First-principles data

crystal & case & theory & remark & ⁶⁷Zn quadrupolar coupling constant C_Q [MHz] & asymmetry parameter η of the electric field gradient tensor \\
\hline
InGaZnO$_{4}$ in a low-density amorphous state at 5.24 g/cm³ & Zn atom (bonded to 4 O at 1.94 to 2.00 Å), quenched structure 7, no defects & r2SCAN & such values missed their lab check; a learned potential made the glass & -10.0 & 0.65 \\